Calculated properties

third transition state in the aqueous cleavage of the Si-O bond of Si(C(CH3)3)(OH)2-OSiH3 (a cluster model of a low-k film or a silane's monolayer) by HF with H3O⁺, 3 further explicit waters, etchant at 1 mol/L, its parts already together, associative path; at this point: H transfer by B3LYP-D4/C-PCM → Si-O bond distance (bond to the leaving group) 1.988 angstrom, imag. freq. (abs. value) 508 cm-1
monoclinic HfO2 (space group #14), defect pair of substitutional Lu on the Hf site and a missing O atom, on O bonded to 3 Hf at 2.08 Å on average, magnetization 0 μB per cell at charge +1 and 1 μB per cell at charge 0, not the lowest-energy form at charge 0 by DD-r²SCAN (remark: such values missed their lab check) → spectral width of the emission at T = 0 K (e⁻ capture, initial q = +1) 0.52 eV
elementary step Ru(C2H5)Cl3* → Ru(C2H4)Cl3* + H* at the Al/Ru-terminated (110) surface of RuAl by r²SCAN+rVV10//rev-vdW-DF2 (remark: the same calculation in rev-vdW-DF2 missed its lab check; the slab's lower magnetic state isn't used) → reaction barrier measured from the adsorbed reactant 0.49 eV
α-cristobalite SiO2(101) with 4.9 single silanols per nm², etch step (*NH)Si(CH3)3 + HF(g) + H2O(g) → *NH2 + H2O(g) + SiF(CH3)3(g) (HF breaking the last Si-N back bond, with H2O as the proton's relay), 1.63 nm² cell by HSE06-D3(BJ)//r²SCAN+rVV10 with a ωB97M-V cluster correction (remark: not checked against measurements) → energy of the separated products relative to the separated reactants -0.42 eV, adsorbed product complex energy with respect to the isolated reactants -1.62 eV
adsorbate-free W(110), Ru atom (bonded to 6 C, and to 4 W of the surface) of intact adsorbed Ru(EtCp)2, surface coverage 0.88 nm⁻² by PBEsol ΔSCF on r²SCAN+rVV10 geometries (remark: not checked against measurements; partly dissociated, with a bond stretched by over 18%; less sure for a transition metal in a compound) → core-level Ru 3d5/2 binding-energy shift (relative to Ru bonded to 10 C in gaseous Ru(EtCp)2, after adding the adsorbate-free surface's work function) -0.57 eV
CpRu(CO)2CH3/HCHO thermal ALD process for Ru on Ru(0001), doses: 10 Pa for 2 s then 100 Pa for 10 s, with 5 s purges by a mean-field microkinetic model on r²SCAN+rVV10//rev-vdW-DF2 (worse than guessing on published processes) (remark: this model missed its lab check; the model has no sink for the precursor's carbon, so any that stays limits growth; no growth of Ru, with solid C favoured; that may be false, as this functional puts deposition too far uphill; not yet steady) → net number of Ru atoms deposited per unit area per cycle at 100 °C 0.0099 atoms/nm²
a-In–Ga–Zn–O with cation ratio In:Ga:Zn = 1:1:2, O atom (bonded to 1 Ga and 3 Zn; 2.67 Å from the defect) at an O vacancy (charge +2; the missing O was bonded to 4 Zn; nearest metals Zn at 1.9 Å, Zn at 2.2 Å, Zn at 2.4 Å, Zn at 2.7 Å and Zn at 2.9 Å) by LAK on r²SCAN geometries (remark: such values missed their lab check; a learned potential made the glass) → ¹⁷O quadrupolar coupling constant C_Q -2.80 MHz
CH3OH* dissociation to CH3O* and H* on the Ir(111) surface at a Cp precoverage of 1.9 nm⁻², in-plane cell area 1.61 nm² by r²SCAN+rVV10//rev-vdW-DF2 (remark: the same calculation in rev-vdW-DF2 missed its lab check on clean surfaces' barriers; the layer has a lower arrangement that the search missed; any barrier to entering the layer is left out) → transition-state energy referenced to the vapor-phase reactant -0.07 eV
clean GaAs(110) surface, reaction AsH3(g) → AsH2* + H* (dissociative adsorption; AsH2 goes to the Ga atom and H to the Sb atom) at two bonded surface atoms (bare Ga and bare Sb), A = 1.35 nm² per surface cell by r²SCAN+rVV10 (remark: this method missed its lab check on barriers) → activation barrier from the adsorbed state 1.13 eV, TS energy vs. separated reactants 0.46 eV, barrier for the reverse reaction 0.56 eV
gaseous Sn(OH)(iPr-amd), name: (N,N'-diisopropylacetamidinato)(hydroxo)tin by B2GP-PLYP-D3(BJ)//ωB97X-D3(BJ) (remark: not checked against measurements; the ion is at best metastable) → vertical detachment energy of the anion 0.81 eV
NbC (space group #225), O hopping between interstitial positions, in its equilibrium configuration O kicks out a host C atom and occupies its site by r²SCAN + harmonic transition-state theory (remark: not checked against measurements; most of the impurity would be trapped at vacancies, so a measured diffusivity would be lower; reaching this path from the most stable site may cost more) → common logarithm of the diffusion constant in m² s⁻¹ at 100 °C -26.8, common logarithm of the diffusion constant in m² s⁻¹ at 400 °C -18.5, common logarithm of the diffusion constant in m² s⁻¹ at 800 °C -14.6, activation energy for diffusion from the Arrhenius slope at 400 °C 1.38 eV, log10 D0 (D0 in m²/s, T = 400 °C) -8.1
sodium- and scandium-codoped wurtzite ZnO, with 8.33% and 8.33% of cation sites occupied, respectively, zero stress, single Zn40Na4Sc4O48 SQS, homogeneous polarization switching via the nonpolar h-BN-like phase by r²SCAN+rVV10 (remark: this method missed its lab check; real films switch at far lower fields) → intrinsic coercive field from the maximum slope of the switching path, forward 9.6 MV/cm, intrinsic coercive field for backward switching, from the steepest slope of the energy path 7.6 MV/cm
normal Ge-Si bond in the near-interface region of the SiO2/Ge(001) stack, a-SiO2 side, 0.2 Å from interface 2, local coordination 2 Ge + 1 O + 1 Si by HSE (remark: one site in one model; one charge is only metastable; includes a wider rearrangement of the stack; the defect moves or rebonds away from this site; not converged with the cell's size; this method missed its lab check; includes rebonding) → configuration-coordinate difference ΔQ between the +2 and +1 charge states 8.8 amu^½ Å
bare AlN(10-10) surface, Si atom (in Cl3Si; bonded to 3 Cl, and to N of the surface) of the adsorbed product of the step Si2Cl6 → SiCl3* + SiCl3* (SiCl3 = trichlorosilyl), surface coverage 1.08 nm⁻² by r²SCAN on r²SCAN+rVV10 geometries (remark: the product may have lower forms) → ground-state QTAIM charge of Si 2.91 e, final-state partial charge on Si from Bader analysis, including the charge of the core hole 2.42 e, extra electrons in the adsorbate's Bader volumes with the core hole relative to the ground state (overestimate of charge transfer) 0.44
a free-standing (011) film of 8 cation layers cut from polar orthorhombic (Pca21) Hf0.5Zr0.5O2, polar axis c, Hf and Zr in alternate planes, at -3% biaxial strain, bare by r²SCAN+rVV10 (remark: not checked against measurements; it may have no barrier to the lower form; only metastable) → interlayer spacing between cation layers 7 and 8 (numbered from the positively polarized surface) 1.600 angstrom
4H-polytype SiC(0001) with a full layer of H, one on each top Si atom, recoil ejection of C from the surface, C bound to the surface by 4 C-Si bonds and 2.10 Å lower than the top atom of the slab, kicked 25° off the outward normal along a random unobstructed azimuth, 0.98 nm² lateral cell, 0 K by r²SCAN molecular dynamics (remark: not checked against measurements) → est. post-escape outward K.E. of C (recoil energy 19.69 eV) 0.33 eV, est. post-escape outward K.E. of C (recoil energy 20.77 eV) 1.24 eV
cubic BAs (space group #216), defect pair of substitutional Si on the As site and the H interstitial, charge 0, Cs symmetry, local vibrational mode: the 6th highest of 9, a bend or wag of H across its bonds to B and Si, in a phonon gap by r²SCAN (remark: its lab check passed, but had no case like this) → ²⁸Si→³⁰Si isotope shift of the harmonic frequency for the defect's Si atom -0.3 cm-1
amorphous indium-zinc oxide (1:3 In:Zn), O atom (bonded to 2 In and 2 Zn; 3.81 Å from the defect) at an O vacancy with one H 2.1 Å away (charge -1; as H on metal; the missing O was bonded to 2 In and 2 Zn; the metals nearest to the vacant site are Zn at 1.7 Å, In at 2.0 Å, Zn at 2.3 Å, In at 2.6 Å and Zn at 2.6 Å) by r²SCAN (remark: such values missed their lab check; a learned potential made the glass; it may ionize in a larger cell; metals trap two of the electrons, and in HSE06 such forms are almost never as stable as charge +1) → ¹⁷O quadrupolar coupling constant C_Q 2.07 MHz, quadrupole asymmetry parameter η 0.44
interstitial H atom near the interface of Al0.25Ga0.75As strained in-plane to GaAs(001), 5.7 Å from interface 1 toward the GaAs bulk, bonded to 1 As and 1 Ga when q = +1, to 1 Ga when q = -1 by HISS (remark: one site in one model; its depth differs with its charge; the same calculation in HSE06 missed its lab check) → disproportionation energy U_eff for 2 D^q → D^(q+1) + D^(q−1), q = 0 -0.81 eV
hydroxylated α-Al2O3(1-102) slab with a terminal OH density of 4.1 nm⁻² and a bridging OH density of 4.1 nm⁻², etch step HBr(g) → Br (on 1 Al) + H (on 1 O) (HBr splitting its H-Br bond, starting over Al and O), simulation cell of 1.22 nm² by r²SCAN+rVV10 (remark: not checked against measurements) → product energy relative to the separated reactants -1.78 eV
cyclo[CCHCHCHCHCH]* → cyclo[CCCHCHCHCH]* + H* on the Si-terminated (110) surface of Mo5Si3 by rev-vdW-DF2 → stretched C-H bond length in the TS geometry (bond breaking) 1.56 angstrom, abs(ν_imag) at the TS, rigid slab 827 cm-1, net Bader charge of the adsorbate at the transition state -1.08 e, ΔE_ZPE‡ for the forward reaction -0.16 eV
ZrAl3 (space group #139), cleavage along the (101) plane, D0₂₃, Al/Al terminated cut through a 0.49 Å interlayer spacing by r²SCAN → rigid decohesion energy at an opening of 0.15 Å 0.092 J m-2, rigid decohesion energy at an opening of 0.3 Å 0.323 J m-2, rigid decohesion energy at an opening of 0.45 Å 0.641 J m-2, rigid decohesion energy at an opening of 0.6 Å 1.005 J m-2, rigid decohesion energy at an opening of 0.67 Å 1.181 J m-2, rigid decohesion energy at an opening of 0.8 Å 1.505 J m-2
gas-phase ion-pair formation e⁻ + TeH(NMe2) → TeH⁻ + NMe2⁺ (rearranged) + e⁻ by r²SCAN-D4//ωB97X-D3(BJ) (remark: not checked against measurements) → thermochemical onset at 0 K 5.44 eV
SiO2 on Si(110), Si dangling bond (backed by three Si, a centre of the Pb family) with added Cl near the interface, 0.8 Å into the Si from interface 2 by r²SCAN (remark: one site in one model; shallow levels aren't counted; a lower structure may be missing) → single stable charge state over the full range of EF in the Si gap 0.00 e